Simulation summary

Q: What does SevenNet-0 (machine-learned potential) give for ordered TlSn0.5Ge0.5Cl3 in Pm, No. 6?
A: The B0 is 10 GPa.

Task: estimate the vdW-DF-cx result for ordered In0.75Ga0.25As0.5Sb0.5 in R3m, No. 160.
Answer: second-order elastic constant C44 21.35 GPa

Task: estimate the DFT-LDA result for Ru4Ta3Ti in Cmmm, No. 65.
Answer: N(E) within ~0.2 eV of EF 0.923 states/eV per atom

Q: What does PET-MAD-S 1.6 (machine-learned potential) give for a sheet of zinc thioindate (+1.2% biaxial strain in its plane)?
A: The frequency of the lowest Γ-point optical mode (negative values denote imaginary frequencies) is 18.10 cm-1.

Q: What does DFT (PBEsol) give for tungsten triselenide in P4/ncc, No. 130?
A: The hole eff. mass (directional harmonic avg.) is 0.667 m₀.

Q: What does r2SCAN+D3(BJ) give for cadmium dichloride in R-3m, No. 166 (+1.5% biaxial strain in the (0001) plane)?
A: The frequency of the lowest Γ-point optical mode (negative values denote imaginary frequencies) is 137.2 cm-1.

Q: What does DFT (PBEsol) give for atokite (Pd3Sn)?
A: The B0 is 179 GPa.

Q: What does MACE-MPA-0+D3(BJ) (machine-learned potential) give for LiZnSbS4 in I-4 (at 0.5 GPa)?
A: The B0 is 37 GPa.